When the reaction SiMe2Cl2 → SiC2H6* + Cl* + Cl* (SiMe2Cl2 = dichlorodimethylsilane) on clean Ru(0001) surface (1.01 nm² cell) is calculated with RPBE//r2SCAN+rVV10 (remark: not checked against measurements), the reaction energy (from the separated reactants to the adsorbed products, with the surface annealed) is -1.15 eV.
When the reaction Cu(Me-amd)* + H* → Cu* + HMe-amd* on Cu(111) (HMe-amd: N,N'-dimethylacetamidine, Me-amd: N,N'-dimethylacetamidinate) is calculated with r2SCAN+rVV10//rev-vdW-DF2 (remark: this method puts whole depositions too far uphill), the reaction energy (each species adsorbed separately) is 0.33 eV.
We ran RPBE//r2SCAN+rVV10 on the reaction Si (adatom) + In (top layer) → Si (top layer) + In (adatom) (an adatom's exchange into the top layer) on clean InN (112̄0) (1.40 nm² cell) (remark: not checked against measurements) and found that its reaction energy is -2.32 eV and its reaction energy (to the product, at the best site found) is -2.97 eV.
We ran r2SCAN+rVV10//rev-vdW-DF2 on Mo(C₆H₆)(CO)₂* → Mo(CO)₂* + C₆H₆* on Mo(110) (remark: this method puts whole depositions too far uphill) and found that its reaction energy (each species adsorbed separately) is -0.17 eV.